Calculations on the (100) facet of CuNbPtRh in I-4m2 (3.9 Å film) with DFT (r2SCAN) yield a near-Fermi-level density of states (DOS, window half-width ≈ 0.2 eV) of 0.456 states/eV per atom.
Calculations on the (001) facet of In2PdSc in Cmcm (3.6 Å film) with hybrid DFT (HSE06) yield a near-Fermi-level density of states (DOS, window half-width ≈ 0.2 eV) of 1.044 states/eV per atom.
Calculations on Ag2AsSbSr in P4/nmm with MS1 (remark: doubtful) yield a near-Fermi-level density of states (DOS, window half-width ≈ 0.2 eV) of 0.395 states/eV per atom.
With hybrid DFT (HSE06), we obtain for a (110)-oriented film of CoFeZn (about 10 Å thick, with Ir for the outermost Co) a near-Fermi-level density of states (DOS, window half-width ≈ 0.2 eV) of 0.187 states/eV per atom, a near-EF spin polarization of 24.61 % and a maximum site-projected spin moment of 3.357 Bohr magnetons.
With hybrid DFT (HSE06), we obtain for a (100)-oriented film of AuBi2Sr (about 7 Å thick (on the ordered crystal's own axes)) (remark: doubtful) a near-Fermi-level density of states (DOS, window half-width ≈ 0.2 eV) of 0.554 states/eV per atom.
With DFT (r2SCAN), we obtain for a (010)-oriented film of Cu5Pd6Ta (about 12 Å thick ({110} on the underlying tetragonal axes), with Au for the outermost Cu) a near-Fermi-level density of states (DOS, window half-width ≈ 0.2 eV) of 0.324 states/eV per atom.
Calculations on the (001) facet of AsMgPd2 in Pnma (8.4 Å film) with DFT (PBEsol) yield a near-Fermi-level density of states (DOS, window half-width ≈ 0.2 eV) of 0.460 states/eV per atom.
Calculations on the (010) surface of YSc5S6 in C2/m (16.5 Å film) with DFT (r2SCAN) yield a near-Fermi-level density of states (DOS, window half-width ≈ 0.2 eV) of 0.450 states/eV per atom.
With r²SCAN+SOC, we obtain for the (110) facet of Bi3Se2Te2 in C2/m (12.5 Å film) a near-Fermi-level density of states (DOS, window half-width ≈ 0.2 eV) of 0.368 states/eV per atom.
Calculations on the (10-10) facet of CuPt3Y2 in P63/mmc (4.7 Å film) with hybrid DFT (HSE06) yield a near-Fermi-level density of states (DOS, window half-width ≈ 0.2 eV) of 0.532 states/eV per atom.
Calculations on Nb4Mo3Cr in P4/mmm with SOGGA yield a near-Fermi-level density of states (DOS, window half-width ≈ 0.2 eV) of 0.706 states/eV per atom.
With hybrid DFT (HSE06), we obtain for GePdY2 in Amm2 a near-Fermi-level density of states (DOS, window half-width ≈ 0.2 eV) of 0.345 states/eV per atom and a Fermi-surface average of vF of 4.386 10⁵ m/s.
Calculations on the (100) facet of Ir2MgTi2 in P4/mbm (11.1 Å film) with DFT (r2SCAN) yield a near-Fermi-level density of states (DOS, window half-width ≈ 0.2 eV) of 0.737 states/eV per atom.
Calculations on MgPdAu6 in Fmmm with MGGAC yield a near-Fermi-level density of states (DOS, window half-width ≈ 0.2 eV) of 0.288 states/eV per atom.
With HISS+SOC, we obtain for the (110) facet of AuCa2Pd in Fm-3m (7.5 Å film) (remark: doubtful) a near-Fermi-level density of states (DOS, window half-width ≈ 0.2 eV) of 0.340 states/eV per atom.
With TM, we obtain for the (001) facet of Au3Cu2 in Immm (7.5 Å film) a near-Fermi-level density of states (DOS, window half-width ≈ 0.2 eV) of 0.307 states/eV per atom.
With DFT (PBEsol), we obtain for CaHf4Zn5 in P4/mmm a near-Fermi-level density of states (DOS, window half-width ≈ 0.2 eV) of 0.431 states/eV per atom.
With r²SCAN+rVV10, we obtain for the (10-10) facet of Ni2Ti in P63/mmc (4.1 Å film) a near-Fermi-level density of states (DOS, window half-width ≈ 0.2 eV) of 1.331 states/eV per atom.
With AM05, we obtain for GeNbSc in P4/nmm a near-Fermi-level density of states (DOS, window half-width ≈ 0.2 eV) of 1.026 states/eV per atom.
With HSEsol, we obtain for the (100) facet of BHf in Cmcm (10.5 Å film) a near-Fermi-level density of states (DOS, window half-width ≈ 0.2 eV) of 0.308 states/eV per atom.
With DFT (r2SCAN), we obtain for a (001)-oriented film of AgRu5Y6 (about 7 Å thick ({110} on the underlying cubic axes), with Os for the outermost Ru) a near-Fermi-level density of states (DOS, window half-width ≈ 0.2 eV) of 1.070 states/eV per atom.
Calculations on a (100)-oriented film of Ir2Si2Sr (about 8 Å thick (on the ordered crystal's own axes)) with HISS yield a near-Fermi-level density of states (DOS, window half-width ≈ 0.2 eV) of 0.420 states/eV per atom.
With optPBE-vdW, we obtain for a (110)-oriented film of RhRuTiZn (about 9 Å thick, with Ir for the outermost Rh) a near-Fermi-level density of states (DOS, window half-width ≈ 0.2 eV) of 0.724 states/eV per atom.
With DFT (r2SCAN), we obtain for the (11-20) surface of Sr6Rh2Ag in P-31m (14.7 Å film) a near-Fermi-level density of states (DOS, window half-width ≈ 0.2 eV) of 0.684 states/eV per atom.